Computed values

Calculations on the neutral Ga vacancy (VGa) (5-fold site) in yttrium scandium gallium nitride YSc₅Ga₂N₈ (Cm) (relative to the pure elements, supercell of 48 atoms) with HSE06 (remark: doubtful: it includes the strain energy of another functional's geometry) yield a formation energy of 6.7 eV.